First-principles data

With TASK, we obtain for Ge on Si's site near the interface of nitrided SiO2 on the polar faces of 4H-SiC (3.2 Å into the 4H-SiC from interface 1, the Si face, (0001), of 4H-SiC against nitrided SiO2) (remark: one site in one model; shallow levels aren't counted) a charge state of lowest formation energy for EF from Ev to Ec of 4H-SiC of 0.00 e.
With ωB97X-D3(BJ), we obtain for the gas-phase addition MoO2Cl2 + H2S → MoO(OH)(SH)Cl2 an activation entropy at 298 K and 1 bar relative to the separated reactants on the singlet surface of -151.8 J/(mol K) and a ΔZPE‡ (singlet, relative to separated reactants) of -0.3 kJ mol⁻¹.
Calculations on the reaction GeH3* → GeH2* + H* (decomposition of an adsorbed fragment; the group's H moves to a surface Ge atom that is two bonds from its site, and its Ge atom bonds to a surface Ge atom that is two bonds from its site) at the two atoms of one dimer (Ge-GeH3 and Ge-H) on otherwise clean Ge(001)-2×1 with its in-plane lattice constant strained by −3.0% (slab model with a 2.41 nm² lateral cell) with RPBE//r2SCAN+rVV10 (remark: not checked against measurements; a state with two lone dangling bonds may have a lower, spin-polarized form) yield a reaction energy ΔE of 0.35 eV.
With r2SCAN meta-GGA, we obtain for a Ga dangling bond (backed by three N) with added Cl near the interface of SiO2 on the polar faces of GaN (0.6 Å into the GaN from interface 1, the Ga face, (0001), of GaN against SiO2) (remark: one site in one model; the site was built around H, so may be tight; a lower structure may be missing; the passivant also bonds to other atoms; not checked against measurements) a binding energy of Cl relative to a free Cl atom (positive if bound), charge state +1 before and after binding of 1.17 eV.
With HSE06 hybrid DFT, we obtain for a vacancy on the P sublattice paired with substitutional Zn on the Ga site (V_P–Zn_Ga) in cubic gallium phosphide (lowest-energy configuration for each charge state) (remark: not checked against measurements) a lowest diagonal component of the elastic dipole tensor in its principal axes, for charge state -1 and a Fermi level at the valence band edge (positive if it swells the crystal) of -14.0 eV, an elastic dipole tensor, middle principal component, q = -1, EF at VBM, positive if the defect expands the lattice of -4.9 eV and a largest principal elastic dipole component, q = -1, Fermi level referenced to and set at the VBM (positive sign for lattice dilation) of -1.4 eV.
With r2SCAN meta-GGA, we obtain for F-43m GaAs with [Sb_As] = 1.4×10²¹ cm⁻³ (6.25% of As sites) (periodic charge-neutral doping, pristine r2SCAN lattice constants) (remark: not checked against measurements) a computed shift in band-gap energy when only the dopants' lattice strain is included of -0.127 eV.
With ωB97M-V/C-PCM//B3LYP-D4, we obtain for the aqueous cleavage of the Si-H bond of Si-H on the dimer of a nine-atom cage cut from Si(100) and capped with H (a cluster model of silicon) by F⁻ with NH4⁺ (extra explicit H2O: 3, etchant: 1 mol/L, preassociated, mechanism: associative) (remark: this method missed its lab check) a ΔGRC relative to isolated reactants (T = 25 °C) of 38.4 kJ mol⁻¹, a relative Gibbs energy of TS1 (Si-F formation, 25 °C, separated reactants taken as zero) of 68.5 kJ mol⁻¹, a Gibbs free energy of the intermediate (adduct) relative to the separated reactants at 25 °C of 56.8 kJ mol⁻¹, a Gibbs free energy of TS2 (Si–H bond cleavage with H transfer) relative to the separated reactants at 25 °C of 121.4 kJ mol⁻¹ and a Gibbs energy ΔG of the post-reactive complex relative to the reactants at infinite separation (25 °C) of -11.0 kJ mol⁻¹.
With harmonic transition-state theory on optB88-vdW//rev-vdW-DF2, we obtain for the reaction Pt(MeCp)(CH3)2* → Pt(CH3)2* + (MeCp)* on Si-terminated PtSi(011) (axes b < a < c) (remark: the same calculation in rev-vdW-DF2 missed its lab check on barriers; a pose with a barely broken bond is lower) a log10 kb (s⁻¹ per site, unit coverages) at 300 °C of 4.1.
Calculations on interstitial C paired with substitutional P on the C site (C_i–P_C) in 4H-silicon carbide (P6_3mc) (C_h site, net magnetic moment 0 μB at q = +3 and 1 μB at q = +2, not the lowest-energy form but a metastable one at q = +2) with DD-r2SCAN + one-dimensional multiphonon theory with HSE06 coupling (remark: it has rearranged away from the named sites; the pair isn't bound at some charges; the repulsion is overstated; depends on where the coupling is taken; such values missed their lab check badly, and real capture can be far faster) yield a hole trapping cross-section at 300 K, direct multiphonon mechanism, trap charge +2 before capture of 1.1e-22 cm².
Calculations on single-layer NbOI2-type TaOFCl with F up and Cl down (after relaxation of an initially polar structure) with r2SCAN+rVV10 (remark: it has no polar well) yield a M–O chain-axis lattice parameter of 3.819 Å, a unit-cell length along the halogen-bridged direction of 6.279 Å and a metal dimerisation, long minus short metal-metal distance across the halogen bridges of 0.697 Å.
With r2SCAN+rVV10, we obtain for a 6-cation-layer (100) free-standing slab of ZnO in the body-centred tetragonal (P42/mnm) phase (hkl for a 5.5 × 5.5 × 3.3 Å cell, 2×1 in-plane cell, +2 H2O per face per 36 Å²) (remark: not checked against measurements) a tensile (+) or compressive (−) surface stress along the cell's 6.51 Å axis of 0.94 N/m, a τ⊥ (surface stress normal to the 6.51 Å cell edge, tension positive) of 2.65 N/m and an absolute value of the shear surface stress τxy with x parallel to the 6.51 Å lattice vector of 0.00 N/m.
With r2SCAN meta-GGA, we obtain for substitutional Si on the As site at the As-core 90° Shockley partial in aluminum arsenide (F-43m) (Burgers vector 1/6⟨112⟩, line along ⟨110⟩, glide plane (111), core structure: glide set, with the double-period reconstruction, one defect per 16.1 Å of line) (remark: this method missed its lab check in Si; includes the potential of a charged line, which depends on the cell) a defect–dislocation binding energy for q = -1, positive for attraction of 1.27 eV.